Computed values

r2SCAN + SOC gives V3GeC (space group No. 63) (r2SCAN cell and atomic positions, with b > c > a) a ballistic conductance per area (across the (001) plane) of 0.607 ×10¹⁵ S/m², a ballistic conductance per area (across the (100) plane) of 0.361 ×10¹⁵ S/m², a ballistic conductance per area (across the (010) plane) of 0.389 ×10¹⁵ S/m², a ballistic conductance per area (across the (110) plane) of 0.366 ×10¹⁵ S/m², a ballistic conductance per area (across the (101) plane) of 0.437 ×10¹⁵ S/m² and a ballistic conductance per area (across the (011) plane) of 0.581 ×10¹⁵ S/m².
B2GP-PLYP-D3(BJ)//ωB97X-D3(BJ) predicts that the gas-phase dissociative electron attachment e⁻ + Si(OH)2(OMe)2 → Si(OH)2(OMe) + OCH3⁻ (remark: not checked against measurements) has a thermochemical threshold energy at 0 K of 3.80 eV.
rev-vdW-DF2 gives Mo adlayer on the Si-terminated t-MoSi2(112) surface (slab cell with a surface area of 1.24 nm²) (remark: the surface itself rearranges; at best metastable in rev-vdW-DF2; lies above a mixture of thinner and denser layers in rev-vdW-DF2) a work function (9.7 per nm²) of 4.31 eV and a mean Bader charge per adsorbate (9.7 per nm²) of 0.07 e.
PBEsol on r2SCAN+rVV10 geometries predicts that (0001)-oriented wurtzite AlN between shorted (110)-oriented niobium electrodes (MFM stack with abrupt interfaces, single-domain FE of 8 cation layers, BCC niobium strained to the FE lattice) (remark: the same calculation in r2SCAN+rVV10 missed its lab check; includes any change in the interface's bonding) has a change in the electron barrier on polarization switching (pointing away from the electrode minus toward it) of -0.46 eV.
r2SCAN+rVV10 gives Rh on Mo's site in 2H-MoS2 (space group P63/mmc) a Bader charge of the Rh atom (defect charge -1) of 0.35 e and a Bader charge of the Rh atom (defect charge -2) of 0.36 e.
r2SCAN+rVV10 gives a single Ru adatom on 1 ML pseudomorphic Nb/Mo(110) (remark: the added element's arrangement is assumed) a distance to the nearest Nb atom (at its lowest site) of 2.41 Å, a height above the clean surface's outermost atom (at its lowest site) of 1.81 Å, a Bader charge (at its lowest site) of -0.91 e and a magnitude of its Hirshfeld spin moment (at its lowest site) of 0.00 μB.
HSE06 gives tetragonal (P42/nmc) HfO2 with Lu on 12.5% of the cation sites and Nb on 12.5% of the cation sites (stress-free, one quasi-random Hf24Lu4Nb4O64 cell) (remark: not checked against measurements; the tetragonal cell is distorted, and is tetragonal only on average) a calculated band gap (counting any defect levels) of 4.9 eV.
HSE06 on r2SCAN geometries gives a Zn atom (bonded to 4 O at 1.93 to 2.05 Å) (the higher in coupling of 2 such) in amorphous In-Ga-Zn oxide (In:Ga:Zn = 1:3:2) (defect-free, quenched sample 2) (remark: such values missed their lab check; a learned potential made the glass) a quadrupole coupling C_Q of ⁶⁷Zn of 25.9 MHz.
PBEsol on HSE06 geometries gives an interstitial H atom (H_i) in sinoite (disilicon dinitride oxide) (charge 0, spin 1/2, about Cs symmetry, nucleus: Si with 1 O at 1.62 Å and 3 N at 1.72 to 1.73 Å, 3.32 Å from the atom with the most spin, mean of 2 alike) (remark: this charge is never the stable one; the isotropic part lacks core polarization) an isotropic ²⁹Si hyperfine coupling a of 0.82 MHz and an axial ²⁹Si hyperfine coupling b (A∥ = a + 2b) of -0.38 MHz.
transition-state theory on HSE06-D3(BJ)//r2SCAN+rVV10 predicts that the reaction H* + H* → H2(g) (recombinative desorption) at neighbouring atoms of two dimers in one row (Si-H and Si-H) on otherwise clean Si(001)-2×1, with one Sb atom just under the site (2.36 nm² cell) (remark: r2SCAN+rVV10 missed its lab check on barriers; its electronic state is in doubt) has a log10 of the rate constant of crossing the barrier in s⁻¹ (400 °C) of -1.9, a log10 of the rate constant of crossing the barrier in s⁻¹ (600 °C) of 1.8, a log10 of the rate constant of crossing the barrier in s⁻¹ (800 °C) of 4.1 and a log10 of the rate constant of crossing the barrier in s⁻¹ (1000 °C) of 5.7.
r²SCAN gives an In atom (bonded to 5 O; 3.50 Å from the defect) at an O vacancy (charge +2; the missing O was bonded to 2 In and 1 Zn; nearest metals Zn at 2.0 Å, In at 2.4 Å, In at 2.5 Å, In at 3.4 Å and In at 3.5 Å) in amorphous phase of In-Ga-Zn-O with 5:1:3 cation stoichiometry (remark: not checked against measurements; a learned potential made the glass; without the cell's charged background, about 0.2 eV higher per unit of positive charge; with the core hole its sign may differ) an initial-state In 1s binding-energy shift (relative to its element's mean in the defect-free film) of 0.25 eV and an initial-state In 1s binding-energy shift (relative to the same atom without the defect) of 0.00 eV.
r2SCAN-D4//ωB97M-V gives the gas-phase reaction W(OtBu)6 → W(OH)(OtBu)5 + Me2C=CH2 (remark: not checked against measurements) an activation enthalpy at 298 K (one step) of 178.6 kJ/mol.
r2SCAN+rVV10 gives the noncentrosymmetric orthorhombic Pca2₁ polymorph of ZrO2 ((111) layer biaxially strained by 0%) a density of 6.037 g/cm³ and an effective polar phonon frequency of 307 cm-1.
DD-PBE0 on HSE06 geometries gives substitutional C on the Al site (C_Al) in wurtzite aluminium nitride (space group No. 186) (Q = -2, S = 1/2, point group ~Cs) (remark: this charge is never the stable one) a net spin on all the Al atoms of 0.09 electrons, a net spin on all the C atoms of 0.69 electrons and a net spin on all the N atoms of 0.21 electrons.
RPA@r2SCAN on r2SCAN+rVV10 geometries predicts that the 180° domain wall on the (10-10) plane in wurtzite GaN (IDB* in the zigzag configuration) (remark: not checked against measurements; in a short cell, with convergence untested) has a wall energy of 337 mJ/m² and a barrier for the whole wall to move one step of 573.0 mJ/m².
HISS predicts that the Mg-Sn pair (Mg_Si–Sn_Si) in α-quartz silicon(IV) oxide (space group No. 154) (N↑ − N↓ equivalent to 1 μB at q = +1 and 0 μB at q = 0) (remark: it has rearranged away from the named sites; the same atoms are lower as another defect; the carrier changes its orbital on the way; from an extrapolated curve; such barriers missed their lab check, and real ones can be far lower) has a classical capture barrier from the configuration-coordinate curves (hole capture at charge 0) of 0.00 eV.
r2SCAN + a Boltzmann size-effect model predicts that γ-titanium monoaluminide (space group No. 123) (single-crystalline, (100) top surface, in-plane current with I ⟂ [010], specularity parameter p = 0 at all surfaces) (remark: not checked against measurements; its bulk resistivity comes from a calculation that missed its lab check) has a square-wire resistivity at 295 K (5 nm wide) of 43.8 μΩ cm, a square-wire resistivity at 295 K (10 nm wide) of 34.0 μΩ cm and a square-wire resistivity at 295 K (20 nm wide) of 28.9 μΩ cm.
harmonic transition-state theory on optB88-vdW//rev-vdW-DF2 gives the reaction Ni(cyclo[C(CHCH3)CHCHCHCH])(EtCp)* → Ni(EtCp)* + cyclo[C(CHCH3)CHCHCHCH]* on Al/Ni-terminated NiAl(110) (remark: the same calculation in rev-vdW-DF2 missed its lab check on barriers; no saddle, as the path falls straight to the products) a log10 of the forward rate constant in s⁻¹ (200 °C) of 11.6, a log10 of the forward rate constant in s⁻¹ (300 °C) of 11.9, a log10 of the forward rate constant in s⁻¹ (400 °C) of 12.1 and a log10 of the backward rate constant in s⁻¹ (300 °C, per site at unit coverages) of 1.0.
PBE0-D3(BJ)//ωB97X-D3(BJ) predicts that gaseous TaI4⁻ (triplet, anion of: tantalum tetraiodide) (remark: the singlet is spin-contaminated, so the true gap is probably about twice this) has an electronic energy of the singlet relative to the triplet of 0.31 eV.
PBE0-D3(BJ)//ωB97X-D3(BJ) gives the dissociative attachment of a free electron to WCl(NH2) (gas phase, products W(NH2)⁻ and Cl) (remark: not checked against measurements; a ground state's spin is unsure) a thermochemical threshold energy at 0 K of 4.23 eV.
HSE06 (partly with r2SCAN force constants) + T-matrix and Boltzmann transport predicts that substitutional P on the Ga site (P_Ga) in zincblende gallium monoarsenide (charge state +2, free-carrier scattering neglected, defect concentration 1 × 10²⁰ cm⁻³) (remark: the same calculation in r2SCAN missed its lab check on dopants that give free carriers; the defect's scattering is probably a little low) has a mean phonon-defect scattering rate from the force-constant change alone (0.5 THz) of 0.0039 ns⁻¹, a mean phonon-defect scattering rate from the force-constant change alone (1 THz) of 0.069 ns⁻¹, a mean phonon-defect scattering rate from the force-constant change alone (1.5 THz) of 0.62 ns⁻¹, a mean phonon-defect scattering rate from the force-constant change alone (2 THz) of 10 ns⁻¹, a mean phonon-defect scattering rate from the force-constant change alone (3 THz) of 34 ns⁻¹ and a mean phonon-defect scattering rate from the force-constant change alone (4 THz) of 11 ns⁻¹.
ωB97M-V//ωB97X-D3(BJ) gives gaseous SnH2(iPr) (name: dihydrido(isopropyl)tin) a change in the cation's energy on relaxing from the neutral's geometry of -0.76 eV and a change in the anion's energy on relaxing from the neutral's geometry of -0.54 eV.
PBEsol gives Si on Ta's site next to a vacancy of Ta in theta-TaN (space group P-6m2) (in the lowest form on its migration path) (remark: not checked against measurements) a lowest principal value of the elastic dipole (positive if it expands the crystal) of -14.2 eV, a middle principal value of the elastic dipole (positive if it expands the crystal) of -9.2 eV and a highest principal value of the elastic dipole (positive if it expands the crystal) of -9.2 eV.
r2SCAN ΔSCF on r2SCAN+rVV10 geometries predicts that an F atom (bonded to Mo, and to Ru of the surface; one of 3 alike) of intact adsorbed MoF6 on Ru(0001) slab with an ordered (2×2) overlayer of O adatoms in threefold hcp positions (¼ monolayer) (coverage 0.99 × 10¹⁴ cm⁻²) (remark: not checked against measurements; partly dissociated, with a bond stretched by over 18%) has a core-level F 1s binding-energy shift (relative to F bonded to Mo in gaseous MoF6, after adding the adsorbate-free surface's work function) of -4.52 eV, an initial-state part of the F 1s shift (relative to F bonded to Mo in gaseous MoF6, after adding the adsorbate-free surface's work function) of -1.75 eV and a final-state (screening) part of the F 1s shift (relative to F bonded to Mo in gaseous MoF6, after adding the adsorbate-free surface's work function) of -2.77 eV.